[transition-state theory on r2SCAN+rVV10] non-crystalline SiO2 with 4.1 surface OH groups per square nanometer, reaction O-H* + Ru(EtCp)2 → O-Ru(EtCp)* + EtCpH (Ru(EtCp)2 = bis(ethylcyclopentadienyl)ruthenium) at a full inhibitor layer of tris(dimethylamino)(methyl)silane (bound by SiMe(NMe2)3 + H* → SiC5H15N2* + C2H7N; 1.4 per nm²), 1.45 nm² cell, gas at 10 Pa (remark: not checked against measurements; one patch of a glass that a learned potential made; the slab has a lower form; with estimated vibrations): log10(ν_des / s⁻¹) of the gaseous product at 250 °C = 20.5